Within a mean-field microkinetic model on rev-vdW-DF2 (worse than guessing on published processes), thermal ALD of Ru on Ru(10-15) from Ru(acac)3, then SiH4 (doses: 10 Pa for 2 s then 100 Pa for 10 s, with 5 s purges, acac: acetylacetonate) (remark: this model missed its lab check; every site acts as a step edge in the model; the precursor already loosens a ligand as it lands; the model has no sink for the precursor's carbon, so any that stays limits growth; saturation is unsure, as dense layers rebuild the surface; no growth of Ru, with solid Ru2Si3 favoured; that may be false, as this functional puts deposition too far uphill) is found to have a net areal density of Ru atoms added per cycle at 200 °C of 0.00 atoms/nm², a net areal density of Ru atoms added per cycle at 300 °C of 0.00 atoms/nm² and a net areal density of Ru atoms added per cycle at 400 °C of 0.00 atoms/nm². The etch step (*N)3Si(NH2) + HF(g) + HF(g) → (*N)2SiF(NH2) + *NH + HF(g) (HF breaking the Si-N back bond, with a second HF as the proton's relay) on β-Si3N4(10-10) with 4.5 NH2 and 4.5 NH per nm² (1.32 nm² cell) was studied in r2SCAN+rVV10, where its change in zero-point energy from isolated reactants to isolated products equals 0.11 eV. A nitrogen–germanium defect pair (NSi–GeSi) in silicon (Si) (lowest formation energy configuration for each q) was studied in HSE06, where its (0/-1) charge transition level above the VBM at -1.5% hydrostatic volume change equals 0.840 eV, its (0/-1) charge transition level above the VBM at +1.5% hydrostatic volume change equals 0.891 eV, its defect level (0/-1) above Ev with -2% biaxial strain in the (001) plane, in the energetically preferred orientation equals 0.690 eV, its defect level (0/-1) above Ev with +2% biaxial strain in the (001) plane, in the energetically preferred orientation equals 0.722 eV, its defect level E(0/-1) − Ev in the most stable orientation, uniaxially stressed along [110] to -1% strain equals 0.764 eV and its defect level E(0/-1) − Ev in the most stable orientation, uniaxially stressed along [110] to +1% strain equals 0.816 eV. Within r2SCAN, an O vacancy with 2 N in place of 2 O beside it near the interface of amorphous HfO2 on amorphous InGaZn4O7 (0.6 Å from interface 1 on the amorphous InGaZn4O7 side) (remark: one site in one model; one charge is only metastable; the glass itself may hold the carrier; the defect moves or rebonds away from this site; includes a wider rearrangement of the stack; the same calculation in HSE06 missed its lab check) is found to have a (+2/+1) charge transition level above the VBM of amorphous InGaZn4O7 of 1.95 eV and a (+2/0) charge transition level above the VBM of amorphous InGaZn4O7 of 1.34 eV. An In atom (bonded to 5 O; to 6 O without the defect; 2.54 Å from the defect) at an O vacancy (charge 0; the missing O was bonded to 3 In and 1 Zn; nearest metals In at 1.8 Å, Zn at 1.8 Å, In at 2.5 Å, In at 3.1 Å and Zn at 3.6 Å) in amorphous oxide with a metal composition of In:Ga:Zn = 4:2:3 was studied in HSE06 on r2SCAN geometries (remark: such values missed their lab check, which had only other elements; a learned potential made the glass), where its ¹¹⁵In nuclear quadrupole coupling constant (C_Q) equals -167 MHz. Phosphorus replacing oxygen (PO) in monoclinic gallium oxide (charge -1, on the O site with 3 Ga at 1.84 to 1.94 Å, atom: P with 5 Ga at 2.19 to 2.72 Å and 4 O at 2.82 Å, part of the defect) was studied in HSE06 ΔSCF on r2SCAN geometries (remark: such values missed their lab check, which had only other elements), where its P 2p core-level shift with respect to P_Ga in the +2 charge state equals -8.07 eV. Within RPBE, Zr–Si vacancy pair in zirconium monosilicide (ZrSi) (#63) (remark: the same calculation in r2SCAN missed its lab check on diffusion in compounds) is found to have an energy barrier for migration in the a direction, Em of 1.94 eV, an activation energy for diffusion along a (formation + migration), stoichiometric crystal at 300 °C of 5.54 eV, a migration barrier along c of 1.94 eV and an activation energy for diffusion along c (formation + migration), stoichiometric crystal at 300 °C of 5.54 eV. Within DD-PBE0, interstitial oxygen in amorphous InGaZnO4 quenched at 270 K/ps (at a site where it rests at charge 0 as a peroxide ion, with O bonded to Ga at 1.84 Å, Zn at 2.01 Å, and O bonded to In at 2.13 Å) (remark: a learned potential made the glass; not checked against measurements, and a related check on crystals missed; a single hole may be bound too weakly; one site in one model; a lower form of another sort isn't counted) is found to have an effective Hubbard correlation energy U of the defect of -0.53 eV. bismuth adatom on free-standing single-layer 1T-ZrSe2 was studied in rev-vdW-DF2 (remark: a carrier spreads over the cell; its spin or shape changed in this method; not checked against measurements), where its binding energy of the free neutral atom to the sheet (positive if bound) equals 1.33 eV. Within a collision-limit estimate on ωB97M(2)//PBE0-D3(BJ), the gas-phase reaction [ZnMeCl]2 → 2 ZnMeCl (remark: not checked against measurements) is found to have a log₁₀ of the upper-bound high-pressure-limit rate coefficient in s⁻¹ at 200 °C of 8.9, a log₁₀ of the upper-bound high-pressure-limit rate coefficient in s⁻¹ at 300 °C of 10.2 and a log₁₀ of the upper-bound high-pressure-limit rate coefficient in s⁻¹ at 400 °C of 11.0. Within RPBE ΔSCF on r2SCAN+rVV10 geometries, a Ru atom (in C8H8O2Ru; bonded to 4 C, and to O and 3 Mo of the surface) of reacted tricarbonyl(1,3-cyclohexadiene)ruthenium (split into C8H8O2Ru (on Mo and O) and CO (on Mo)) on Mo(110), with half a layer of O in threefold hollows (2×1) (coverage 0.89 per nm²) (remark: not checked against measurements; other products may be lower; less sure for a transition metal in a compound) is found to have a core-level Ru 3d5/2 binding-energy shift (relative to Ru bonded to 7 C in gaseous Ru(chd)(CO)3, after adding the adsorbate-free surface's work function) of -2.11 eV. Within RPBE//rev-vdW-DF2, an adlayer of SiH on Si-terminated C49-TiSi2(021) (axes a < c < b) (1.36 nm² cell) (remark: not checked against measurements) is found to have an E_f per adsorbate at 11.8 nm⁻² (average, referenced to SiH4(g) and H2(g)) of 0.05 eV and an E_f per adsorbate at 12.5 nm⁻² (average, referenced to SiH4(g) and H2(g)) of 0.09 eV. the dissociative attachment process e + CF3CH=CF2 → H⁻ + CF3CCF2 in the gas phase (parent molecule: 1,1,3,3,3-pentafluoropropene) was studied in ωB97M-V//ωB97X-D3(BJ) (remark: not checked against measurements), where its 0 K thermochemical threshold energy equals 4.32 eV. the isolated neutral S–K diatomic system (in the lowest electronic state located) was studied in scalar-relativistic r2SCAN, where its gap from the lowest to the next electron configuration found with the atoms 0.15 Å apart equals 0.99 eV, its gap from the lowest to the next electron configuration found with the atoms 0.2 Å apart equals 0.85 eV, its gap from the lowest to the next electron configuration found with the atoms 0.25 Å apart equals 1 eV, its gap from the lowest to the next electron configuration found with the atoms 0.3 Å apart equals 0.90 eV, its gap from the lowest to the next electron configuration found with the atoms 0.35 Å apart equals 0.23 eV and its gap from the lowest to the next electron configuration found with the atoms 0.4 Å apart equals 0.29 eV. One CO molecule in H-free amorphous silicon oxycarbide with 9 at.% C (Si42C10O64 model) (lowest-energy solute site in one amorphous cell, centred 3.07 Å from the nearest atom of the solute-free host, minimum solute–host separation r(C–O) = 2.94 Å) was studied in PBE0-D3(BJ) on r2SCAN+rVV10 geometries (remark: not checked against measurements; the glass is a bond-switching model; for the intact gas, which may also react with the glass), where its solution energy E_sol (gas-phase reference, negative = bound) equals -0.33 eV. Within r2SCAN ΔSCF, a nitrogen–arsenic defect pair (N_i–As_Si) in 4H-silicon carbide (4H polytype, charge 0, on the Si site with 4 C at 1.89 to 1.90 Å, atom: C with 1 N at 1.42 Å, 2 Si at 1.85 to 1.86 Å and 1 As at 1.88 Å, 1.4 Å from the defect) (remark: such values missed their lab check) is found to have a C 1s binding energy shift with respect to the corresponding site in the pristine bulk of 0.83 eV, a C 1s binding energy minus its site-averaged value in the defect-free lattice of 0.86 eV, an initial-state component of the carbon 1s XPS chemical shift, referenced to the same crystallographic site in the defect-free host of 0.83 eV and a final-state contribution to the C 1s core-level shift relative to the same site in the perfect crystal of 0.00 eV.